DFT results

We ran r²SCAN on Ni$_{6}$Au$_{11}$Ge$_{7}$ in P2$_{1}$ and found that its magnetic moment per atom is 0.00 μB/atom.
When AlGe$_{2}$As in Pmn2$_{1}$ is calculated with r2SCAN+rVV10, the magnetic moment per atom is 0.00 μB/atom.
When Se$_{4}$S in P3$_{2}$21 is calculated with r²SCAN, the magnetic moment per atom is 0.00 μB/atom.
We ran r²SCAN on CaAl$_{2}$S$_{4}$ in Fddd and found that its magnetic moment per atom is 0.00 μB/atom.
We ran r²SCAN on AgAu3Sc4O8 in P63/mmc and found that its magnetic moment per atom is 0.00 μB/atom.
When LaCu3Al4O12 in Im-3 is calculated with r²SCAN, the magnetic moment per atom is 0.00 μB/atom.
We ran optB86b-vdW on Li$_{5}$AlTe$_{4}$ in Pmmn and found that its magnetic moment per atom is 0.00 μB/atom.
We ran r2SCANh on YbHf$_{6}$O$_{10}$N$_{2}$ in P1 and found that its magnetic moment per atom is 0.00 μB/atom.
When D022 TaGa$_{3}$ is calculated with r²SCAN, the magnetic moment per atom is 0.00 μB/atom.
We ran r²SCAN on Hf$_{5}$Sn$_{2}$N$_{4}$ in P6$_{3}$/mmc and found that its magnetic moment per atom is 0.00 μB/atom.
When LiNiCuZnSb$_{2}$ in I2$_{1}$2$_{1}$2$_{1}$ is calculated with r²SCAN, the magnetic moment per atom is 0.00 μB/atom.
We ran PBEsol on Rb$_{2}$Ir$_{3}$Pt$_{7}$Si$_{5}$ in C2 and found that its magnetic moment per atom is 0.00 μB/atom.
When Ba$_{5}$Hf$_{2}$S$_{11}$ in P$\bar{1}$ is calculated with r²SCAN, the magnetic moment per atom is 0.00 μB/atom.
When Sc$_{7}$B$_{2}$N$_{5}$H$_{2}$ in R3m is calculated with r²SCAN, the magnetic moment per atom is 0.00 μB/atom.
When W$_{2}$Tc$_{3}$ in P4$_{2}$/mnm is calculated with r²SCAN, the magnetic moment per atom is 0.00 μB/atom.
When BaI2 in P-3m1 is calculated with optB86b-vdW, the magnetic moment per atom is 0.00 μB/atom.